DFT results

Formula & Space group & System & Method & Remark & Result & experiment \\
\hline
3R-MoSe2 & - & (0001) biaxial strain, ε_∥ = +2%, ε_⊥ = 0 & r²SCAN & - & theoretical lowest direct band-gap energy E_dir 1.428 eV & unstrained MoSe2 (2H, P63/mmc): smallest direct gap 1.6 eV \\
TaHfC2 & #8 & - & LDA & doubtful: it includes the strain energy of another functional's geometry & enthalpy of formation -0.9 eV atom⁻¹ & - \\
ZnS & P63/mmc & - & rev-vdW-DF2 & - & theoretical E_g 0.3 eV & ZnS (zincblende, F-43m): band gap 3.54 eV (300 K, direct) \\
SnHfGe2O8 & #8 & - & GGA-PBE & - & theoretical E_g 2.1 eV & - \\
PtMnFe2B4 & #6 & - & SCAN & - & net magnetization 0.7 Bohr magnetons per atom & - \\
Mg3PbO4 & I4mm & - & rev-vdW-DF2 & - & ρ_calc 5.916 g/cm3; mean distance to the closest neighbouring atom 2.091 Å; unit-cell edge length a 3.057 Å; lattice parameter c 20.68 Å; mean distance between the Mg site and its first-shell neighbors 2.122 Å & - \\
VHfS2Se2 & - & isolated sheet & AM05 & - & N(E) within ~0.2 eV of E_F 0.479 states/eV per atom; DOS spin polarization near E_F 74.99 %; largest atomic spin magnetic moment 1.043 Bohr magnetons & - \\
SnHgN2 & #187 & - & LAK & doubtful: it includes the strain energy of another functional's geometry & enthalpy of formation 1.3 eV atom⁻¹ & - \\
NbVS4 & #14 & - & GGA-PBEsol & - & V/N 17 Å³/atom & - \\
TiSiC2 & #156 & +3% strain applied along the [1-100] axis & GGA-PBE & - & V/N 12 Å³/atom & - \\
Al3B5N8 & #156 & - & LDA & - & V/N 10 Å³/atom & - \\
WNbSr2O6 & #83 & at 8 GPa & r²SCAN & - & unit-cell edge length a 5.591 Å; lattice parameter c 3.973 Å; ρ_calc 7.326 g/cm3; mean distance to the closest neighbouring atom 2.120 Å; shortest O–neighbor distance in the first coordination shell 1.979 Å; maximum first-shell bond length around oxygen 1.992 Å & - \\
TiZrBa2O6 & #123 & +0.75% strain applied along the [110] axis & GGA-PBEsol & - & V/N 14 Å³/atom & - \\
hexagonal La2O2S & - & -1.2% strain applied along the [0001] axis & GGA-PBEsol & - & hole effective mass m_h* harmonically averaged over directions 1.653 mₑ; strain-induced change in total energy 1.132 meV per atom; uniaxial stress σ (positive in tension) -1.486 GPa & - \\
YLa5O9 & #146 & - & r²SCAN & doubtful & hole effective mass m_h* harmonically averaged over directions 2.207 mₑ & - \\
SnZnO2 & #99 & - & SevenNet-0+D3(BJ) (machine-learned potential) & doubtful: it relaxed to a cell whose proportions differ from the given one's by over 8%; without LO-TO splitting & highest-frequency Γ mode without LO–TO splitting 472 1/cm & - \\
CuNi4GaSe8 & F-43m & -0.75% biaxial strain in the (110) plane & GGA-PBEsol & doubtful & ε_⊥ (normal to the (110) plane) 0.736 % & - \\
PtIrGeSi & #11 & -3% strain applied along the [010] axis & GGA-PBEsol & - & V/N 15 Å³/atom & - \\
Zr2TiHfO8 & #2 & - & r²SCAN & - & theoretical E_g 2.9 eV & - \\
Si4Ge3C & P-43m & +1% uniaxial strain along [111] & GFN1-xTB (tight binding) & - & V/N 20 Å³/atom & - \\
MoTaS4 & #187 & at 1.5 GPa & PBE+D3(BJ) & - & unit-cell edge length a 3.212 Å; lattice parameter c 11.80 Å; ρ_calc 6.383 g/cm3; mean distance to the closest neighbouring atom 2.427 Å; shortest Mo–neighbor distance in the first coordination shell 2.409 Å; maximum first-shell bond length around molybdenum 2.409 Å & - \\
ordered As2Se1.5S1.5 & - & isolated sheet, +1% uniaxial strain along the shortest lattice vector & PBE0@PBE & doubtful & EA 3.0 eV & - \\
PbSn & P63/mmc & - & WC & - & V/N 32 Å³/atom & - \\
ordered In0.5Al0.5N & #156 & uniaxial strain ∥ [0001]: +1%, transverse dimensions constant & GGA-PBEsol & - & lowest ω_opt(Γ) (< 0 if imaginary) 143.0 1/cm & - \\
LuAuSn & P63mc & at 6 GPa & TPSS & - & total density of states (TDOS) at E_F 0.157 states/eV per atom & - \\
Zn2Ca & #74 & at 2 GPa & LDA & - & V/N 18 Å³/atom & - \\
Mo4SSe5Te2 & #156 & P3m1 atomic arrangement with 15% mixed pairs & PBE+D3(BJ) & - & theoretical E_g 0.3 eV & - \\
MoSSe & #156 & (0001) in-plane biaxial strain of +0.75% & GFN1-xTB (tight binding) & doubtful: it relaxed to a cell whose proportions differ from the given one's by over 8% & theoretical lowest direct band-gap energy E_dir 0.561 eV & - \\
AlRuBi2O6 & #146 & lattice fixed to that of Bi2RuFeO6 & PBE+U & - & N(E) within ~0.2 eV of E_F 0.468 states/eV per atom; DOS spin polarization near E_F -90.11 %; largest atomic spin magnetic moment 0.668 Bohr magnetons & - \\
Sn4GeSi7 & #8 & +1% strain applied along the [010] axis & r2SCAN+rVV10 & - & theoretical E_g 0.0 eV & - \\
Zn5S3Se2 & R3m & - & PET-OMat-S (machine-learned potential) & - & enthalpy of formation -0.8 eV atom⁻¹ & - \\
NiCo3Si8 & #166 & -0.5% strain applied along the [11-20] axis & LDA & - & N(E) within ~0.4 eV of E_F 0.281 states/eV per atom & - \\